Simulation summary

Task: estimate the LAK on r2SCAN geometries result for an O atom (bonded to 4 In; 2.89 Å from the defect) at an O vacancy holding one H (charge +1; as H on metal; the missing O was bonded to 3 In; nearest metals In at 1.9 Å, In at 2.0 Å, In at 2.1 Å, In at 3.6 Å and In at 3.7 Å) in amorphous oxide of In and Zn in the atomic ratio 5:1 (remark: such values missed their lab check; a learned potential made the glass).
Answer: electric quadrupole coupling constant C_Q of the O-17 nucleus 4.59 MHz

Q: What does DD-PBE0 on HSE06 geometries give for Si on the C site complexed with vanadium incorporated on the Si sublattice in 4H-SiC (4H polytype, charge -1, spin 1, on the quasi-cubic site of C and the quasi-cubic site of Si, about C3v symmetry, nucleus: Si with 4 C at 1.89 to 1.91 Å, 4.33 Å from the atom with the most spin) (remark: the isotropic part lacks core polarization)?
A: The ²⁹Si a$_{iso}$ is 1.97 MHz and the anisotropic ²⁹Si hyperfine constant b (A∥ = a + 2b) is 0.11 MHz.

Task: estimate the optB88-vdW//rev-vdW-DF2 result for the reaction Me-amd* → CH3NC(CH3)NCH2* + H* on Ru(10-15) precovered with 23.6 B per nm² (1.35 nm² cell, Me-amd: N,N'-dimethylacetamidinate) (remark: the same calculation in rev-vdW-DF2 missed its lab check on clean surfaces' barriers; the barrier may be far too high, as the path may not begin at the reactant's lowest pose; the surface itself rearranges; the search may have missed a lower arrangement of the layer; the barrier may be too low, as DFT didn't follow the whole path).
Answer: transition-state destabilization relative to the clean surface, both energies referenced to the gas (positive = less stable) -0.12 eV

Q: What does BEEF-vdW on rev-vdW-DF2 geometries give for an ordered monolayer of the carboxylic acid C7H6O2 (R-COOH → RCOO* + ½ H2, R = phenyl) on bare Au(111) (4.58 molecules per nm², 2 per cell) (remark: this kind of calculation missed its lab check; such changes were mostly too negative; without the herringbone reconstruction)?
A: The work function shift ΔΦ on coating is -0.85 eV.

Task: estimate the DD-RSH-CAM result for Ir incorporated on the Mg sublattice (Ir$_\text{Mg}$) in MgZn$_{7}$Se$_{8}$ (F$\bar{4}$3m, No. 216) (an ordered alloy).
Answer: full width at half maximum of the emission band at 300 K for electron capture at charge +1 0.35 eV

Q: What does harmonic transition-state theory on rev-vdW-DF2 give for the decomposition step of surface-bound cyclic CH$_{2}$CH$_{2}$CH$_{2}$CH$_{2}$CH to cyclic CH$_{2}$CH$_{2}$CH$_{2}$CHCH plus adsorbed H on Rh(100) (remark: this method missed its lab check on barriers)?
A: The log10 of the forward rate constant in s⁻¹ at 200 °C is 11.4, the log10 of the forward rate constant in s⁻¹ at 300 °C is 11.6, the log10 of the forward rate constant in s⁻¹ at 400 °C is 11.8 and the log10 of the site-normalized backward rate constant in s⁻¹ at unit coverages, 300 °C is 6.4.

Q: What does r2SCAN ΔSCF on HSE06 geometries give for an In atom (bonded to 1 N at 2.07 Å and 4 O at 2.12 to 2.21 Å; bonded to the added N; 1.2 Å into the amorphous InGaZnO4 from the interface) at an O vacancy with 2 N in place of 2 O beside it (charge 0; 2.6 Å into the amorphous InGaZnO4 from the interface) in a stack of amorphous SiO2 on amorphous InGaZnO4 (model 2) (remark: atoms' shifts narrowly missed their lab check; one small model of the interface; includes a wider rearrangement of the stack; atoms move off their sites)?
A: The In 3d core-level shift relative to the same atom in the defect-free structure is -0.34 eV.

Q: What does DFT-r2SCAN give for a free-standing 0.21 nm thick (11-20) film of Pd$_{2}$Al$_{3}$ (P$\bar{3}$m1, No. 164) (1 atomic layer)?
A: The g(E$_{F}$), electronic density of states per atom at the Fermi level is 0.621 states/(eV atom).